Simulation summary

## LaIn intermetallic (Pmma, #51)
r2SCAN results
In quadrupolar coupling magnitude: 130 MHz
frequency of the uppermost In NQR line: 21.6 MHz

## scandium zirconium tin nitride Sc$_2$ZrSnN (P4/mmm, #123)
r2SCAN results
N quadrupolar coupling magnitude: 0.035 MHz
frequency of the uppermost N NQR line: 0.026 MHz

## MgZr$_2$Zn$_6$ intermetallic (P6/mmm, #191)
r2SCAN results
Zr quadrupolar coupling magnitude: 39.3 MHz
frequency of the uppermost Zr NQR line: 11.8 MHz
principal EFG component V$_{zz}$ at the Zn site: -6.62 ×10²¹ V/m²
EFG asymmetry parameter η at the Zn site: 0.48
Zn quadrupolar coupling magnitude: 19.5 MHz
frequency of the uppermost Zn NQR line: 5.62 MHz

## niobium aluminum antimonide Nb$_2$AlSb$_3$ (P$\bar{4}$m2, #115)
r2SCAN results
Al quadrupolar coupling magnitude: 11.5 MHz
frequency of the uppermost Al NQR line: 3.45 MHz

## CaRh$_2$GeSi (P4/nmm, #129)
r2SCAN results
Ge quadrupolar coupling magnitude: 32.6 MHz
frequency of the uppermost Ge NQR line: 5.43 MHz
principal EFG component V$_{zz}$ at the Si site: -2.45 ×10²¹ V/m²
EFG asymmetry parameter η at the Si site: 0.00

## rubidium cobalt zirconium sulfide RbCoZrS$_3$ (P2$_1$/m, #11)
r2SCAN results
Co quadrupolar coupling magnitude: 19.9 MHz
frequency of the uppermost Co NQR line: 4.20 MHz
principal EFG component V$_{zz}$ at the Zr site: 1.51 ×10²¹ V/m²
EFG asymmetry parameter η at the Zr site: 0.78
Zr quadrupolar coupling magnitude: 6.41 MHz
frequency of the uppermost Zr NQR line: 1.76 MHz

## EuMg$_2$Cu$_9$ intermetallic (P6$_3$/mmc, #194)
r2SCAN results
Mg quadrupolar coupling magnitude: 0.382 MHz
frequency of the uppermost Mg NQR line: 0.115 MHz

## Zr$_2$Ru$_5$GeB$_2$ (P4/mbm, #127)
r2SCAN results
Ge quadrupolar coupling magnitude: 33.8 MHz
frequency of the uppermost Ge NQR line: 5.64 MHz
principal EFG component V$_{zz}$ at the B site: 0.09 ×10²¹ V/m²
EFG asymmetry parameter η at the B site: 0.05
B quadrupolar coupling magnitude: 0.088 MHz
frequency of the uppermost B NQR line: 0.044 MHz

## Hf$_2$Nb$_2$Rh intermetallic (I4/mmm, #139)
r2SCAN results
Nb quadrupolar coupling magnitude: 50.5 MHz
frequency of the uppermost Nb NQR line: 8.41 MHz
principal EFG component V$_{zz}$ at the Rh site: -6.08 ×10²¹ V/m²
EFG asymmetry parameter η at the Rh site: 0.00

## CaPdSn$_6$ intermetallic (Amm2, #38)
r2SCAN results
Pd quadrupolar coupling magnitude: 25.2 MHz
frequency of the uppermost Pd NQR line: 6.81 MHz

## Co$_2$Ni$_3$Cu intermetallic (P4/mmm, #123)
r2SCAN results
Cu quadrupolar coupling magnitude: 3.88 MHz
frequency of the uppermost Cu NQR line: 1.94 MHz

## strontium samarium copper sulfide SrSmCuS$_3$ (Pnma, #62)
r2SCAN results
Cu quadrupolar coupling magnitude: 5.33 MHz
frequency of the uppermost Cu NQR line: 2.75 MHz

## calcium rhodium indium antimonide Ca$_2$Rh$_4$InSb$_3$ (P$\bar{4}$m2, #115)
r2SCAN results
In quadrupolar coupling magnitude: 134 MHz
frequency of the uppermost In NQR line: 22.4 MHz

## yavapaiite-type BaMo(PO$_4$)$_2$
r2SCAN+U results
Mo quadrupolar coupling magnitude: 7.53 MHz
frequency of the uppermost Mo NQR line: 2.04 MHz
principal EFG component V$_{zz}$ at the P site: -2.78 ×10²¹ V/m²
EFG asymmetry parameter η at the P site: 0.36

## LaNi4Zn2 (I4/mmm)
r2SCAN results
Ni quadrupolar coupling magnitude: 15.7 MHz
frequency of the uppermost Ni NQR line: 7.90 MHz
principal EFG component V$_{zz}$ at the Zn site: -0.17 ×10²¹ V/m²
EFG asymmetry parameter η at the Zn site: 0.00
Zn quadrupolar coupling magnitude: 0.504 MHz
frequency of the uppermost Zn NQR line: 0.151 MHz

## lithium chromium niobium oxide Li$_4$CrNbO$_6$ (C2, #5)
r2SCAN+U results
Nb quadrupolar coupling magnitude: 18.9 MHz
frequency of the uppermost Nb NQR line: 3.04 MHz

## PdGaAl4 (I41/amd)
r2SCAN results
Ga quadrupolar coupling magnitude: 2.32 MHz
frequency of the uppermost Ga NQR line: 1.16 MHz
principal EFG component V$_{zz}$ at the Al site: -1.85 ×10²¹ V/m²
EFG asymmetry parameter η at the Al site: 0.79
Al quadrupolar coupling magnitude: 6.58 MHz
frequency of the uppermost Al NQR line: 1.80 MHz

## KSb(CO3)2 (C2/c)
r2SCAN results
Sb quadrupolar coupling magnitude: 388 MHz
frequency of the uppermost Sb NQR line: 112 MHz
principal EFG component V$_{zz}$ at the C site: 2.61 ×10²¹ V/m²
EFG asymmetry parameter η at the C site: 0.77

## calcium lanthanum nitride CaLaN (P3m1, #156)
r2SCAN+rVV10 results
La quadrupolar coupling magnitude: 74.4 MHz
frequency of the uppermost La NQR line: 15.9 MHz
principal EFG component V$_{zz}$ at the N site: 0.92 ×10²¹ V/m²
EFG asymmetry parameter η at the N site: 0.00
N quadrupolar coupling magnitude: 0.454 MHz
frequency of the uppermost N NQR line: 0.341 MHz

## nickel antimonide Ni$_2$Sb$_3$ (R$\bar{3}$c, #167)
r2SCAN results
Sb quadrupolar coupling magnitude: 223 MHz
frequency of the uppermost Sb NQR line: 65.0 MHz

## C$_{11}$H$_{12}$ClNO$_4$S (P$\bar{1}$, #2)
r2SCAN+rVV10 results
S quadrupolar coupling magnitude: 8.80 MHz
frequency of the uppermost S NQR line: 4.52 MHz
principal EFG component V$_{zz}$ at the Cl site: 35.0 ×10²¹ V/m²
EFG asymmetry parameter η at the Cl site: 0.13
Cl quadrupolar coupling magnitude: 69.1 MHz
frequency of the uppermost Cl NQR line: 34.7 MHz

## BaMg$_2$Au$_3$ intermetallic (Cmcm, #63)
r2SCAN results
Mg quadrupolar coupling magnitude: 3.85 MHz
frequency of the uppermost Mg NQR line: 1.14 MHz

## NbPtZn intermetallic (Immm, #71)
r2SCAN results
Zn quadrupolar coupling magnitude: 8.16 MHz
frequency of the uppermost Zn NQR line: 2.39 MHz

## MgPdCuAu intermetallic (Pmmm, #47)
r2SCAN results
Pd quadrupolar coupling magnitude: 91.8 MHz
frequency of the uppermost Pd NQR line: 26.6 MHz
principal EFG component V$_{zz}$ at the Cu site: -2.49 ×10²¹ V/m²
EFG asymmetry parameter η at the Cu site: 0.50
Cu quadrupolar coupling magnitude: 13.3 MHz
frequency of the uppermost Cu NQR line: 6.90 MHz

## La2Au6In (P-3m1)
r2SCAN results
In quadrupolar coupling magnitude: 77.6 MHz
frequency of the uppermost In NQR line: 12.9 MHz

## Bi2Ti2O7 (C2/m)
r2SCAN results
Ti quadrupolar coupling magnitude: 10.9 MHz
frequency of the uppermost Ti NQR line: 2.33 MHz

## CsHF$_3$ (P2$_1$/c, #14)
r2SCAN results
H quadrupolar coupling magnitude: 0.074 MHz
frequency of the uppermost H NQR line: 0.057 MHz

## cesium calcium copper fluoride Cs$_3$CaCu$_2$F$_9$ (C2, #5)
r2SCAN+U results
Cu quadrupolar coupling magnitude: 116 MHz
frequency of the uppermost Cu NQR line: 60.5 MHz

## scandium zirconium titanium phosphide ScZrTi$_2$P$_2$ (I4mm, #107)
r2SCAN results
Zr quadrupolar coupling magnitude: 24.2 MHz
frequency of the uppermost Zr NQR line: 7.27 MHz
principal EFG component V$_{zz}$ at the Ti site: -2.25 ×10²¹ V/m²
EFG asymmetry parameter η at the Ti site: 0.77
Ti quadrupolar coupling magnitude: 13.4 MHz
frequency of the uppermost Ti NQR line: 2.69 MHz

## strontium copper indium telluride SrCuInTe$_3$ (P2$_1$/m, #11)
r2SCAN+rVV10 results
Cu quadrupolar coupling magnitude: 8.14 MHz
frequency of the uppermost Cu NQR line: 4.50 MHz
principal EFG component V$_{zz}$ at the In site: -7.58 ×10²¹ V/m²
EFG asymmetry parameter η at the In site: 0.13
In quadrupolar coupling magnitude: 141 MHz
frequency of the uppermost In NQR line: 23.5 MHz

## BiAlSbO6 (P-31c)
r2SCAN results
Al quadrupolar coupling magnitude: 2.32 MHz
frequency of the uppermost Al NQR line: 0.695 MHz
principal EFG component V$_{zz}$ at the Sb site: 6.29 ×10²¹ V/m²
EFG asymmetry parameter η at the Sb site: 0.00
Sb quadrupolar coupling magnitude: 82.5 MHz
frequency of the uppermost Sb NQR line: 24.8 MHz

## BaPt$_2$Cu intermetallic (R3m, #160)
r2SCAN results
Cu quadrupolar coupling magnitude: 38.2 MHz
frequency of the uppermost Cu NQR line: 19.1 MHz